DFT results

Na2KPOS3 [#8], at 0.5 GPa by DFT-HSE06 => computed smallest direct gap 4.391 eV
CdS [#136] by LDA (VWN) => computed smallest direct gap 0.963 eV; vs observed: CdS (P63mc): band gap 2.4 eV (bulk)
Ag2MgSiS4 [#111] by DFT-HSE06 => computed smallest direct gap 2.740 eV
HfZr2TiO8 [P-42m], -1% biaxial strain in the (100) plane by optPBE-vdW => computed smallest direct gap 3.362 eV
Sc2ZnGeO6 [R3], +1.8% shear strain between [11-20] and [1-100] by DD-PBE0 => computed smallest direct gap 5.869 eV
CaSrLi2As2 [#164] by QSGW => computed smallest direct gap 2.565 eV
BiAlZn2O6 [#146], -1% biaxial strain in the (11-20) plane by WC => computed smallest direct gap 1.087 eV
Ge3As4 [P-43m], on the lattice of Sn3As4 by mBEEF (remark: doubtful: the gap is so narrow that the bands may be crossed or inverted) => computed smallest direct gap 0.078 eV
Zn2HgMgS4 [#160] by r2SCAN0+SOC => computed smallest direct gap 2.914 eV
B4PAsSb2 [#25] by HISS => computed smallest direct gap 1.195 eV
Zn8S6TeSe [Pm] by DFT-HSE06 => computed smallest direct gap 2.804 eV, hole eff. mass (directional harmonic avg.) 0.472 m_0
SiC [P-6m2], at 1 GPa by r2SCAN0 => computed smallest direct gap 3.624 eV; vs observed: SiC (cubic, F-43m) at ambient pressure: smallest direct gap 6.0 eV (300 K)
Al2Ga2As3Sb [#35], +3% uniaxial strain along [010], other dimensions held by DFT-HSE06 => computed smallest direct gap 0.926 eV, total energy per atom referenced to zero strain 8.464 meV per atom, applied uniaxial stress (σ > 0 for tension) 3.603 GPa
Al2Ga3N4P [#8] by HISS => computed smallest direct gap 2.098 eV
Cd5MgS6 [#146] by LAK => computed smallest direct gap 2.321 eV
SnHfSiGeO7 [P1] by r2SCAN+rVV10 => computed smallest direct gap 3.342 eV
wurtzite MgSe [P63mc], -4.5% biaxial strain in the (10-10) plane, other dimensions held by MN12-SX => computed smallest direct gap 4.052 eV; vs observed: unstrained MgSe (zincblende, F-43m): band gap 4.0 eV
Ba2Li2PAs [#187] by B1WC => computed smallest direct gap 1.685 eV
Al2YCNO [#166], on the lattice of ScAl2CNO by TASK => computed smallest direct gap 1.579 eV
wurtzite CdSe [#186], -1% uniaxial strain along [1-100] by GW (G₀W₀@PBEsol) => computed smallest direct gap 1.191 eV; vs observed: unstrained CdSe (P63mc): band gap 1.74 eV (300 K)
Sn2ZrS6 [#148] by optB88-vdW => computed smallest direct gap 0.863 eV
AlIn2BN4 [#38] by DFT (LDA) => computed smallest direct gap 0.777 eV
R-Nb2O5, +2% uniaxial strain along [010] by GW (G₀W₀@r2SCAN) => computed smallest direct gap 4.464 eV; vs observed: unstrained Nb2O5 (orthorhombic, Pbam): band gap 3.5 eV
ZnCuAgSiTe4 [#82] by DFT-r2SCAN => computed smallest direct gap 0.447 eV